Simulation summary

Crystal, Symmetry, Case, Method, Remark, Result
AgCuAu2Sn2, Cmme, -, r2SCAN, -, volume per atom 19.3 Å³ per atom
Cs2SrCdAs2, P-4m2, -, PBEsol, -, computed Eg 0.67 eV
SnCaBa, -, "(001) film, approximately 10 Å thick, with Pd on the outermost Ba sites", HISS, -, computed Eg 0.00 eV
VKCl6, "F-43m, No. 216", "neutral Cl monovacancy, 32-atom supercell", r2SCAN+rVV10, -, net spin magnetisation per cell 1 μ_B; highest spin moment of any atom 0.712 μ_B
AgNa2Cl3, "I4/mmm, No. 139", "neutral Na monovacancy, 30-atom supercell", r2SCAN+D4, -, computed width of the largest electronic gap close to EF 2.840 eV; computed energy of the lowest unoccupied state relative to the highest occupied state 0.000 eV
Mn3Ga4, R-3m, -, HSE06, doubtful: it includes the strain energy of another functional's geometry, ΔEf 0.12 eV per atom
TiTa2W5, I4/mmm, -, r2SCAN+SOC, -, average DOS within approximately ±0.4 eV of the Fermi level 0.825 states/eV per atom
Cu2AuAg7Mn, "Cm, No. 8", -, HSE06, -, total magnetic moment per atom 0.41 μB/atom
NiCo3, "P63/mmc, No. 194", "Pt dopant on a Ni site, 1/6 substitution", vdW-DF-cx, -, average DOS within approximately ±0.4 eV of the Fermi level 0.885 states/eV per atom; spin polarisation in the vicinity of the Fermi level -54.77 %; net spin magnetisation per cell 32.91 μ_B; highest spin moment of any atom 1.649 μ_B
Ca2MnPd9, P4/mmm, "neutral Pd vacancy (site 4 of 4), 24-atom cell, from the pure elements", r2SCAN, -, energy of formation 1.12 eV
Fe4Mo, "I4/mmm, No. 139", "(101) face, 8.4 Å thick layer", PBEsol, -, surface formation energy 3.05 J/m2
Bi2Cu2YTe2O4, "I4/mmm, No. 139", "neutral Cu antisite on the Te site, supercell size: 33 atoms, reference: pure elements", SevenNet-0 (machine-learned potential), doubtful: it includes the strain energy of another functional's geometry, energy of formation 1.52 eV
NiInO3, "Pnma, No. 62", "(001) face, 7.6 Å thick layer", HSE06, doubtful: it includes the strain energy of another functional's geometry, surface formation energy 1.12 J/m2
Ga4Al4P5As3, Pmm2, "neutral P interstitial, 32-atom cell", HSE06, -, computed width of the largest electronic gap close to EF 0.453 eV; computed energy of the lowest unoccupied state relative to the highest occupied state 0.000 eV
TiHfSr2O6, "C2/m, No. 12", "neutral F interstitial, supercell size: 30 atoms, reference: pure elements", PBEsol, -, energy of formation -0.21 eV
cesium tetrafluoroantimonate (CsSbF4), "C2, No. 5", -, DD-PBE0, -, computed width of the largest electronic gap close to EF 8.013 eV; computed energy of the lowest unoccupied state relative to the highest occupied state 8.013 eV
NiRh3, "Pmmm, No. 47", "(110) face, 8.6 Å thick layer", r2SCAN, -, surface formation energy 2.20 J/m2
Pd3V, "P63/mmc, No. 194", "(0001) face, 6.6 Å thick layer", r2SCAN, -, avg. NN distance rNN 2.673 Å; slab thickness d between the centres of the outermost atoms 4.471 Å; minimum distance between any two atoms 2.632 Å
V15SiAl8C8, "P3m1, No. 156", -, r2SCAN, -, a-axis lattice constant 5.762 Å; c-axis length 13.14 Å
ZrHfN2O, "I4mm, No. 107", "neutral H interstitial, supercell size: 25 atoms, reference: pure elements", MACE-MPA-0 (machine-learned potential), -, energy of formation 0.68 eV
HgAg2O4, "I41/a, No. 88", -, DSH, -, computed width of the largest electronic gap close to EF 2.299 eV; computed energy of the lowest unoccupied state relative to the highest occupied state 2.299 eV
wolframite-type indium orthoniobate, -, "Ge dopant on a Nb site, 1/4 substitution", r2SCAN, -, substitution energy E_sub 6.67 eV
Cu2ZnSnSeTe3, Cm, "(010) surface, 12.7 Å film", r2SCAN+D3(BJ)-ATM, -, electron affinity χ 4.30 eV
W2TaS4Se2, "Cm, No. 8", "sheet, 1 monolayer", HSE06+D3(BJ), doubtful: it includes the strain energy of another functional's geometry, ΔEf -0.79 eV per atom